DFT results

Crystal	Space group	System	Method	Remark	Result
ordered GaSb0.5As0.5	P-4m2, No. 115	[100]–[001] shear strain: +2.25%	PET-MAD-S 1.6 (machine-learned potential)	-	energy relative to the unstrained cell 2.109 meV/atom; shear stress 1.106 GPa
Ga3Co8Mn4Ge	R-3m, No. 166	-	PBE	-	lattice constant a 4.044 Å; lattice constant c 39.62 Å
SiGe	R-3m	+3% biaxial strain in the (10-10) plane	HSE06	doubtful: the step to a band edge, which was taken from another method's bands, may not hold here	theoretical smallest direct gap 0.673 eV
ordered Ga0.625Al0.375Se	P3m1, No. 156	-1% (0001) biaxial strain	r2SCAN+rVV10	-	electron effective mass 0.58 m_e